At the harmonic transition-state theory on r2SCAN+rVV10//rev-vdW-DF2 level, the elementary step CH3OH(ad) → CH3O(ad) + H(ad) on acac-modified Ru(10-15) (ligand density 1.8 nm⁻²) (1.69 nm² cell, acac: acetylacetonate) (remark: the same calculation in rev-vdW-DF2 missed its lab check on clean surfaces' barriers; the barrier may be too high, as the path starts above the reactants' lowest state) shows a log10 of the forward rate constant in s⁻¹ at 200 °C of 0.8, a log10 of the forward rate constant in s⁻¹ at 300 °C of 3.0, a log10 of the forward rate constant in s⁻¹ at 400 °C of 4.5 and a 300 °C reverse rate constant per site at unit coverages, log10(k/s⁻¹) of -4.0.

At the harmonic transition-state theory on r2SCAN+rVV10//rev-vdW-DF2 level, the Hf(NH)F4*-to-Hf(HF)NF3* step over the Hf/N-terminated HfN(100) facet (remark: the same calculation in rev-vdW-DF2 missed its lab check on barriers; no saddle, and the path may rise further) shows a log10 of the forward rate constant in s⁻¹ at 200 °C of -24.5, a log10 of the forward rate constant in s⁻¹ at 300 °C of -17.7, a log10 of the forward rate constant in s⁻¹ at 400 °C of -13.0 and a log10 k_r (s⁻¹) for the reverse reaction at 300 °C of 7.0.

At the harmonic transition-state theory on RPBE//rev-vdW-DF2 level, the elementary step cyclo[CCCHCH(O)CHCH]* → cyclo[CCCHCCH(O)CH]* + H* on the Ir(100) surface shows a log10 of the forward rate constant in s⁻¹ at 200 °C of -0.9, a log10 of the forward rate constant in s⁻¹ at 300 °C of 1.6, a log10 of the forward rate constant in s⁻¹ at 400 °C of 3.4 and a 300 °C reverse rate constant per site at unit coverages, log10(k/s⁻¹) of 9.1.

At the harmonic transition-state theory on rev-vdW-DF2 level, the reaction SiH2I2* → SiHI2* + H* on Si-terminated CoSi2(111) precovered with 5.4 Co per nm² (1.12 nm² cell) (remark: this method missed its lab check on clean surfaces' barriers; an adsorbed state may be short-lived; it may split as it lands; no saddle was found on the path) shows a log10 of the forward rate constant in s⁻¹ at 200 °C of 13.0, a log10 of the forward rate constant in s⁻¹ at 300 °C of 13.1 and a log10 of the forward rate constant in s⁻¹ at 400 °C of 13.1.

At the harmonic transition-state theory on optB88-vdW//rev-vdW-DF2 level, the reaction cyclo[CCHCHCHCHCH]* → CHCHCHCHCHC* on Al/Ru-terminated RuAl(110) (remark: the same calculation in rev-vdW-DF2 missed its lab check on barriers) shows a log10 of the forward rate constant in s⁻¹ at 200 °C of 7.2, a log10 of the forward rate constant in s⁻¹ at 300 °C of 8.3, a log10 of the forward rate constant in s⁻¹ at 400 °C of 9.0 and a log10 k_r (s⁻¹) for the reverse reaction at 300 °C of 7.5.

According to harmonic transition-state theory on optB88-vdW//rev-vdW-DF2, the dissociation of adsorbed Al(CH3CH(CH2)CH3)2(Cp) into adsorbed Al(CH3CH(CH2)CH3)2 and adsorbed Cp on Al/Ir-terminated IrAl(110) (remark: the same calculation in rev-vdW-DF2 missed its lab check on barriers; an adsorbate's ring lies on the surface, and has nearly left its metal) has a log10 of the forward rate constant in s⁻¹ at 200 °C of 12.3, a log10 of the forward rate constant in s⁻¹ at 300 °C of 12.5 and a log10 of the forward rate constant in s⁻¹ at 400 °C of 12.7.

At the harmonic transition-state theory on optB88-vdW//rev-vdW-DF2 level, SiHCl3* ⟶ SiCl3* + H* on a 17.7 nm⁻² Pt-precovered, Si-terminated PtSi(011) surface (b < a < c) (cell cross-section 1.58 nm^2) (remark: the same calculation in rev-vdW-DF2 missed its lab check on clean surfaces' barriers; an adsorbed state may be short-lived; it may split as it lands; the saddle is mainly another motion than the bond's breaking; may be too fast, as any rise to the separated fragments isn't counted) shows a log10 of the forward rate constant in s⁻¹ at 200 °C of 11.8, a log10 of the forward rate constant in s⁻¹ at 300 °C of 11.8 and a log10 of the forward rate constant in s⁻¹ at 400 °C of 11.9.

According to harmonic transition-state theory on rev-vdW-DF2, Al(C2H5)3* + CuCl* → Al(C2H5)3Cl* + Cu* over the Al/Cu-terminated (101) face of theta-CuAl2 (remark: this method missed its lab check on barriers; the path's real top is probably higher; only an estimate, as no saddle converged) has a log10 k_fwd (s⁻¹ per site, unit coverages) at 200 °C of 1.4, a log10 k_fwd (s⁻¹ per site, unit coverages) at 300 °C of 3.2, a log10 k_fwd (s⁻¹ per site, unit coverages) at 400 °C of 4.5 and a 300 °C reverse rate constant per site at unit coverages, log10(k/s⁻¹) of 4.6.

At the harmonic transition-state theory on r2SCAN+rVV10//rev-vdW-DF2 level, the elementary step HCHO* → CH2* + O* on Mo(110) precovered with 2.3 cyclopentadienyl groups per nm² (cell cross-section 1.75 nm^2) (remark: the same calculation in rev-vdW-DF2 missed its lab check on clean surfaces' barriers) shows a log10 of the forward rate constant in s⁻¹ at 200 °C of 7.8, a log10 of the forward rate constant in s⁻¹ at 300 °C of 8.7, a log10 of the forward rate constant in s⁻¹ at 400 °C of 9.4 and a 300 °C reverse rate constant per site at unit coverages, log10(k/s⁻¹) of -7.5.

According to harmonic transition-state theory on optB88-vdW//rev-vdW-DF2, the reaction Rh(CH2CHCH2)(CO)2* → Rh(CO)2* + CH2CHCH2* on Al/Rh-terminated RhAl(110) precovered with 4.0 C2H5 per nm² (1.01 nm² cell) (remark: the same calculation in rev-vdW-DF2 missed its lab check on clean surfaces' barriers; the layer rearranges into a higher form than its reference, and a lower one may exist; DFT didn't follow the whole path; may be too fast, as any rise to the separated fragments isn't counted) has a log10 of the forward rate constant in s⁻¹ at 200 °C of -0.2, a log10 of the forward rate constant in s⁻¹ at 300 °C of 2.2 and a log10 of the forward rate constant in s⁻¹ at 400 °C of 3.9.

At the harmonic transition-state theory on rev-vdW-DF2 level, the reaction H2O* + Br* → HBr* + OH* on Si-terminated Mo5Si3(110) (remark: this method missed its lab check on barriers; the path's real top is probably higher; only an estimate, as no saddle converged) shows a log10 k_fwd (s⁻¹ per site, unit coverages) at 200 °C of 3.7, a log10 k_fwd (s⁻¹ per site, unit coverages) at 300 °C of 5.4, a log10 k_fwd (s⁻¹ per site, unit coverages) at 400 °C of 6.5 and a 300 °C reverse rate constant per site at unit coverages, log10(k/s⁻¹) of 12.5.

At the harmonic transition-state theory on RPBE//rev-vdW-DF2 level, the bond scission of adsorbed CCHCHCHCHC that gives CCHCHCHCC* and H* on platinum (111) shows a log10 of the forward rate constant in s⁻¹ at 200 °C of -0.9, a log10 of the forward rate constant in s⁻¹ at 300 °C of 1.5, a log10 of the forward rate constant in s⁻¹ at 400 °C of 3.3 and a 300 °C reverse rate constant per site at unit coverages, log10(k/s⁻¹) of 5.3.

According to harmonic transition-state theory on r2SCAN+rVV10//rev-vdW-DF2, Ni(CO)4* → Ni(CO)3* + CO* on Si-terminated NiSi2(111) with 15.6 preadsorbed Si atoms/nm² (cell cross-section 1.15 nm^2) (remark: the same calculation in rev-vdW-DF2 missed its lab check on clean surfaces' barriers) has a log10 of the forward rate constant in s⁻¹ at 200 °C of 4.8, a log10 of the forward rate constant in s⁻¹ at 300 °C of 6.0, a log10 of the forward rate constant in s⁻¹ at 400 °C of 6.8, a 300 °C reverse rate constant per site at unit coverages, log10(k/s⁻¹) of 4.9 and a reactive sticking coefficient at 300 °C (log10) of -7.3.

According to harmonic transition-state theory on RPBE//rev-vdW-DF2, the decomposition of Si3H8* to SiH3SiH2SiH2* + H* over silicon-terminated TaSi2(10-12) with preadsorbed iodine (6.5 atoms/nm²) (cell cross-section 1.53 nm^2) (remark: the surface itself rearranges; an adsorbed state may be short-lived; it may split as it lands; the search may have missed a lower arrangement of the layer; the barrier may be far too high, as the top wasn't joined to the reactant; no saddle, as the path falls straight to the products; further bonds break past the saddle; the reactant is unbound in this method, so this means little) has a log10 of the forward rate constant in s⁻¹ at 200 °C of -20.1, a log10 of the forward rate constant in s⁻¹ at 300 °C of -14.8 and a log10 of the forward rate constant in s⁻¹ at 400 °C of -11.0.

According to harmonic transition-state theory on RPBE//rev-vdW-DF2, the reaction CH3CH2I* → C2H5* + I* on Rh(111) precovered with 6.0 Cl per nm² (1.01 nm² cell) has a log10 of the forward rate constant in s⁻¹ at 200 °C of 0.5, a log10 of the forward rate constant in s⁻¹ at 300 °C of 2.6, a log10 of the forward rate constant in s⁻¹ at 400 °C of 4.0 and a 300 °C reverse rate constant per site at unit coverages, log10(k/s⁻¹) of -0.1.

According to harmonic transition-state theory on r2SCAN+rVV10//rev-vdW-DF2, the reaction Mo(cyclo[CCHCHCHCH])(Cp)* → Mo(Cp)* + cyclo[CCHCHCHCH]* on Mo/Si-terminated tetragonal MoSi2(110) (remark: the same calculation in rev-vdW-DF2 missed its lab check on barriers; an adsorbate's ring lies on the surface, and has nearly left its metal; the saddle has no imaginary mode on a rigid slab) has a log10 of the forward rate constant in s⁻¹ at 200 °C of 5.3, a log10 of the forward rate constant in s⁻¹ at 300 °C of 6.6 and a log10 of the forward rate constant in s⁻¹ at 400 °C of 7.6.

According to harmonic transition-state theory on rev-vdW-DF2, *SiCl3OCH(CH3)2 → *SiCl2OCH(CH3)2 + *Cl on the Si/Ti-terminated Ti5Si3(0001) facet (remark: this method missed its lab check on barriers; the program warned about an electronic state; an earlier saddle may be higher; further bonds break past the saddle) has a log10 of the forward rate constant in s⁻¹ at 200 °C of 12.8, a log10 of the forward rate constant in s⁻¹ at 300 °C of 12.8, a log10 of the forward rate constant in s⁻¹ at 400 °C of 12.8, a 300 °C reverse rate constant per site at unit coverages, log10(k/s⁻¹) of -6.8 and a reactive sticking coefficient at 300 °C (log10) of 0.0.

At the harmonic transition-state theory on r2SCAN+rVV10//rev-vdW-DF2 level, the reaction AlH(CH3)2* → Al(CH3)2* + H* on Al-terminated Al3Ta(110) precovered with 3.6 N(CH3)2 per nm² (1.4 nm² cell) (remark: the same calculation in rev-vdW-DF2 missed its lab check on clean surfaces' barriers) shows a log10 of the forward rate constant in s⁻¹ at 200 °C of 8.4, a log10 of the forward rate constant in s⁻¹ at 300 °C of 9.3, a log10 of the forward rate constant in s⁻¹ at 400 °C of 9.9 and a common logarithm of the reaction probability per surface collision from the gas phase at 300 °C, layer blocking not included of -0.1.

According to harmonic transition-state theory on RPBE//rev-vdW-DF2, SiH3CH3* dissociation to SiH2CH3* and H* on the Co/Si-terminated CoSi(100) surface with 13.7 preadsorbed Si atoms per nm² (cell cross-section 1.17 nm^2) (remark: the reactant is unbound in this method, so this means little) has a log10 of the forward rate constant in s⁻¹ at 200 °C of 4.2, a log10 of the forward rate constant in s⁻¹ at 300 °C of 5.4 and a log10 of the forward rate constant in s⁻¹ at 400 °C of 6.3.

According to harmonic transition-state theory on RPBE//rev-vdW-DF2, the decomposition of surface-bound Ti(CH3)Cl3 to surface-bound TiCl3 and CH3 on aluminum-terminated Al3Ti(110) (remark: the program warned about an electronic state) has a log10 of the forward rate constant in s⁻¹ at 200 °C of 8.7, a log10 of the forward rate constant in s⁻¹ at 300 °C of 9.6, a log10 of the forward rate constant in s⁻¹ at 400 °C of 10.3, a 300 °C reverse rate constant per site at unit coverages, log10(k/s⁻¹) of 8.7 and a reactive sticking coefficient at 300 °C (log10) of -1.6.

At the harmonic transition-state theory on r2SCAN+rVV10//rev-vdW-DF2 level, the reaction CH3N(CH)CH3* → N(CH3)2* + CH* on Al-terminated D023-ZrAl3(110) (remark: the same calculation in rev-vdW-DF2 missed its lab check on barriers) shows a log10 of the forward rate constant in s⁻¹ at 200 °C of 5.6, a log10 of the forward rate constant in s⁻¹ at 300 °C of 7.0, a log10 of the forward rate constant in s⁻¹ at 400 °C of 8.0 and a 300 °C reverse rate constant per site at unit coverages, log10(k/s⁻¹) of -7.6.

At the harmonic transition-state theory on RPBE//rev-vdW-DF2 level, the bond scission step SiHCl3* → SiHCl2* + Cl* on the Ni/Si-terminated (111) facet of NiSi decorated with Ni adatoms at 7.8 nm⁻² (cell cross-section 1.16 nm^2) (remark: an adsorbed state may be short-lived; it may split as it lands; only an estimate, as no saddle converged) shows a log10 of the forward rate constant in s⁻¹ at 200 °C of 9.9, a log10 of the forward rate constant in s⁻¹ at 300 °C of 10.3 and a log10 of the forward rate constant in s⁻¹ at 400 °C of 10.6.

At the harmonic transition-state theory on rev-vdW-DF2 level, SiH2Br2* → SiH2Br* + Br* on Si-terminated HfSi(210) (b < c < a) (remark: this method missed its lab check on barriers; it probably has a faster way to split) shows a log10 of the forward rate constant in s⁻¹ at 200 °C of 10.0, a log10 of the forward rate constant in s⁻¹ at 300 °C of 10.4, a log10 of the forward rate constant in s⁻¹ at 400 °C of 10.7, a 300 °C reverse rate constant per site at unit coverages, log10(k/s⁻¹) of 5.6 and a reactive sticking coefficient at 300 °C (log10) of 0.0.

At the harmonic transition-state theory on RPBE//rev-vdW-DF2 level, the reaction TaCp(CO)4* → Ta(cyclo[CCHCHCHCH])(CO)4* + H* on N-terminated ε-TaN(10-11) (remark: a lower path, on which other bonds change too, may exist) shows a log10 of the forward rate constant in s⁻¹ at 200 °C of 8.8, a log10 of the forward rate constant in s⁻¹ at 300 °C of 9.6, a log10 of the forward rate constant in s⁻¹ at 400 °C of 10.2 and a reactive sticking coefficient at 300 °C (log10) of -0.2.